According to PBEsol on r2SCAN+rVV10 geometries, an (010)-oriented 180° domain boundary in polar orthorhombic Hf0.821Ti0.179O2, space group Pca2_1 (tetragonal component switched, polar layers matched across the boundary, locally orthorhombic Pbca, one sample of random alloy disorder on 168 sites) (remark: not checked against measurements) has a wall energy of -8 mJ/m².